DFT results

Compound	Space group	System	Method	Remark	Result
Zr5Sn3C	P63/mcm	r2SCAN-optimized geometry	PBEsol + Boltzmann transport with a constant mean free path	not checked against measurements	three-axis average of the transverse orbital MR at a field-mean free path product of 100 T nm 2.9 %; three-axis average of the transverse orbital MR at a field-mean free path product of 1000 T nm 63 %; orbital LMR at B × MFP = 100 T nm (mean of three axes) 1.6 %; orbital LMR at B × MFP = 1000 T nm (mean of three axes) 23 %
gas-phase dissociative ionization e⁻ + SiMe2Br → SiMe2 + Br⁺ + 2 e⁻	-	-	PBE0-D3(BJ)//ωB97X-D3(BJ)	not checked against measurements	E_th (thermochemical, 0 K) 15.06 eV
Ge-doped monoclinic ZrO2 (P21/c) with 6.25% of cation sites doped and uncompensated O vacancies on 3.12% of O sites	-	fully relaxed, single Zr30Ge2O62 SQS	r2SCAN+rVV10	not checked against measurements	mean static dielectric constant at fixed strain 20.1; direction-averaged optical permittivity 4.98; lowest principal static dielectric constant at constant strain 17.2; intermediate principal low-frequency dielectric constant at constant strain, ionic plus electronic 20.8; highest principal component of the static clamped-strain permittivity 22.2
β-Si3N4(0001) with 6.0 Si-H and 6.0 NH per nm²	-	etch step (*N)2(*NH)SiH + HF(g) + H2O(g) → (*N)2(*NH)SiF + H2(g) + H2O(g) (HF replacing H, with H2O as the proton's relay), 1.50 nm² slab cell	transition-state theory on ωB97M-V//r2SCAN+rVV10 with a CCSD(T) cluster correction	r2SCAN+rVV10 missed its lab check on barriers	base-10 logarithm of the forward rate constant in s⁻¹ at 25 °C, with the adsorbed state as the initial state -19.1; base-10 logarithm of the forward rate constant in s⁻¹ at 250 °C, with the adsorbed state as the initial state -6.0; base-10 logarithm of the forward rate constant in s⁻¹ at 600 °C, with the adsorbed state as the initial state 1.0
amorphous oxide with a metal composition of In:Ga:Zn = 2:2:1	-	O atom (neighbours Ga at 1.84 Å (which has 4 O), Ga at 1.90 Å (5 O), In at 2.34 Å (6 O)), quenched structure 1, no defects, broadening of 1 eV, energy axis shifted so the ZnO peak matches experiment	r2SCAN with half a core hole	not checked against measurements; a learned potential made the glass	σ_peak (O K-edge absorption, 1st of 2 peaks) 1.03 Mb; oxygen K-edge photoabsorption cross section at peak 2 of 2 1.20 Mb
H-capped silicon (100)-(2×1) surface, one H on each atom of the dimers	-	reaction MoO2Cl2 → MoOCl2* + O*, in-plane cell area 1.18 nm²	HSE06-D3(BJ)//r2SCAN+rVV10	not checked against measurements; the path was followed in a higher electronic state	reaction energy from the separated reactants to the adsorbed products, with the surface annealed -1.55 eV
amorphous Al2O3 with 7.2 OH per 100 Å² of surface	-	inhibitor layer of 1,3-diisopropylimidazol-2-ylidene (bound by IiPr → IiPr*), in-plane cell area 1.11 nm²	rev-vdW-DF2//r2SCAN+rVV10	r2SCAN+rVV10 missed its lab check on layers' densities and losses; one more molecule would fit; one patch of a glass that a learned potential made; the slab has a lower form	coverage-dependent reaction energy per added molecule (0 to 0.9 molecules per nm²) -1.91 eV; coverage-dependent reaction energy per added molecule (0.9 to 1.8 molecules per nm²) -0.50 eV
the gas-phase dissociative electron attachment e⁻ + HfCl2(OH)2 → HfCl2(OH) + OH⁻	-	-	B2GP-PLYP-D3(BJ)//ωB97X-D3(BJ)	not checked against measurements	E_th (thermochemical, 0 K) 4.03 eV
oxygen vacancy (V_O) in amorphous InGaZnO4 quenched at 3 K/ps	-	168-atom cell, configuration 3	HISS	a learned potential made the glass; not checked against measurements	percolation barrier for migration, referenced to the deepest site, charge +2 1.61 eV
clean (0001) facet of Ru	-	reaction HfCl4 → HfCl3* + Cl* at a full inhibitor layer of butanethiol (bound by BuSH → C4H9S* + ½ H2; 5.7 per nm²), 1.57 nm² supercell, gas pressure 10 Pa	transition-state theory on rev-vdW-DF2//r2SCAN+rVV10	not checked against measurements; from a constrained structure, not a true saddle; the inhibitors move aside, over an unknown barrier; the top may be a constrained point on the way into the layer; with estimated vibrations	activation energy for reaction out of the adsorbed state from the Arrhenius equation at 250 °C 2.31 eV; log10 of the rate constant from the adsorbed state in s⁻¹ at 250 °C -10.2; log10 k_r (reverse reaction, k_r in s⁻¹) at 250 °C 4.4; log10 of the site-normalized forward reaction rate in s⁻¹ at 250 °C, treating the reaction as irreversible -20.8
α-cristobalite SiO2(101) with 4.9 Q³ silanols/nm²	-	N atom (in C7H15N2, which has no bond to the surface; bonded to H and 2 C; donating an H bond to O; one of 2 alike) of reacted N,N'-dimethyl-2,4-pentanediimine (enamine) (turned into C7H15N2 (with H from the slab, with no bond to the surface)), at a coverage of 0.61/nm²	HSE06 ΔSCF on r2SCAN+rVV10 geometries	not checked against measurements; other products may be lower	core-level N 1s binding-energy shift (relative to N bonded to H and 2 C in gaseous Hnacnac) 0.80 eV
all-amorphous Al2O3-on-SiO2 stack	-	Al atom (bonded to 3 O at 1.79 to 1.88 Å and 1 Al at 2.60 Å; 1.5 Å from the defect's centre; 4.3 Å into the amorphous Al2O3 from the interface) at an O vacancy (charge -2; 4.4 Å into the amorphous Al2O3 from the interface) in a stack	PBEsol ΔSCF on HSE06 geometries	atoms' shifts narrowly missed their lab check; one small model of the interface; includes a wider rearrangement of the stack; the frozen core made Al's shifts 12% off in test molecules	E_B(Al 2p, with defect) − E_B(Al 2p, same atom without defect) -1.26 eV; Al 2p ΔBE, initial-state part (with defect minus without, same atom) -0.58 eV; Al 2p ΔBE, final-state part (with defect minus without, same atom) -0.68 eV
isolated W adatom on one Nb layer pseudomorphic with Ta(110)	-	-	transition-state theory on PBEsol with r2SCAN+rVV10's prefactor	not checked against measurements; the added element's arrangement is assumed	hopping rate per path in the easiest direction at 25 °C 210 s⁻¹; hopping rate per path in the easiest direction at 100 °C 20000 s⁻¹; hopping rate per path in the easiest direction at 250 °C 3.7e+06 s⁻¹; hopping rate per path in the easiest direction at 400 °C 6.6e+07 s⁻¹
reactant complex of the gas-phase protolysis MoH2Cp2 + HCOOH → MoH(HCOO)Cp2 + H2	-	spin-zero state	ωB97M-V//ωB97X-D3(BJ)	not checked against measurements	H − H(separated reactants) at 298 K -39.3 kJ mol⁻¹
monatomic O adsorbed on the NH2- and H-covered (10-10) face of GaN (one NH2 on every outermost Ga, one H on every outermost N)	-	surface coverage 1.01 /nm²	r2SCAN+rVV10	at best metastable, as a reacted form is lower in r2SCAN+rVV10	min. d(O–N), adsorbate O to surface N 1.41 Å; closest H···O hydrogen-bonding contact, surface N-H as donor 1.60 Å
TiN(111), with a full layer of NH in the places of the next N	-	tetrakis(dimethylamido)hafnium adsorbed, 0.93 nm² cell, gas at 10 Pa	transition-state theory on rev-vdW-DF2//r2SCAN+rVV10	not checked against measurements	log₁₀ of the equilibrium fractional surface coverage of the undissociated molecule at 250 °C, reactions excluded -9.1
the reaction Si(CH3)2(N(CH3)2)* → N(CH3)2* + Si(CH3)2* on Mo(110)	-	-	rev-vdW-DF2	this method missed its lab check	activation energy from the adsorbed reactant 0.71 eV
ZnO (P63mc) with Lu on 2.78% of the Zn sites (1.2×10²¹ cm⁻³)	-	periodic array of neutral dopants, at the undoped r2SCAN lattice, no spin-orbit coupling	LAK on r2SCAN geometries	not checked against measurements	E_F − E_C (rigid-band approximation, undoped host at the same electron concentration) 1.181 eV; rigid-band density of states at the Fermi level of the undoped host at the same electron concentration 2e+21 per eV per cm³
the aqueous cleavage of the Ge-O bond of GeCl3-OGeH3 (a cluster model of GeO2) by HF2⁻	-	3 further explicit waters, etchant at 1 mol/L, associative path	LC-ωPBE-D3(BJ)/SMD//B3LYP-D4	this method missed its lab check; rough, as its top isn't a saddle	effective activation Gibbs energy at 25 °C (maximum rise above the lowest preceding minimum, reactants included) 40.5 kJ mol⁻¹; common logarithm of the transition-state theory (TST) rate per bond per second in 1 molar etchant at 25 °C 5.7
gas-phase dissociative ionization e⁻ + Ta(NtBu)(NEtMe)3 → Ta(NEtMe)3 + NtBu⁺ (rearranged) + 2 e⁻	-	-	ωB97M-V//ωB97X-D3(BJ)	not checked against measurements	E_th (thermochemical, 0 K) 12.20 eV
HfCp(NMe2)3 adsorbed on bare Ti(0001)	-	coverage 0.84 per nm², intact	rev-vdW-DF2	the same calculation in r2SCAN+rVV10 missed its lab check; the program warned about an electronic state; at best metastable, as a reacted form is lower in r2SCAN+rVV10	ΔE_ads (negative means binding) -3.33 eV
AlN(0001) surface with 3/4 of the topmost Al atoms terminated by NH2 and the remaining 1/4 by NH3	-	Cl atom (bonded to Mo; one of 2 alike) of intact adsorbed MoO2Cl2, at a coverage of 1.00/nm²	PBEsol ΔSCF on r2SCAN+rVV10 geometries	its lab check passed, but had no case like this; the slab has an unscreened polarization field; the slab's own field lowers the top's lines by roughly 0.55 eV against the substrate's; less sure, as electrons probably drifted into a level that the hole pulls down	Cl 2p3/2 XPS binding energy referred to the vacuum level of the surface before adsorption and calibrated to a single measured peak 202.88 eV
gaseous SnH2(PH3)⁺	-	doublet, cation of: dihydrido(phosphine)tin	ωB97X-D3(BJ)	-	central atom–ligand distance d(Sn–H) 1.698 Å; Sn–P separation 2.583 Å; H–Sn–H interatomic angle 118 degrees; angle H-Sn-P 100 degrees
fourth transition state in the aqueous cleavage of the Si-N bond of Si(OH)3-N(SiH3)2 (a cluster model of silicon nitride) by two HF	-	3 further explicit waters, etchant at 1 mol/L, its parts already together, associative path; at this point: Si-N breaks and 2 H transfers	ωB97M-V/SMD//B3LYP-D4	-	Wiberg bond index of the Si–N bond to the leaving group 0.20; q_IAO(central Si) 1.95 e; q_IAO(leaving N) -1.14 e